Computed values

compound & case & method & enthalpy of dissolution per Ge atom [eV] & ΔH_sol(Ge) at saturation [eV] & Ge impurity relaxation volume Ω_rel [Å^3] \\
\hline
hexagonal TaB2 & isolated Ge solute atom & DFT-r2SCAN & 3.67 & 3.67 & 3.3 \\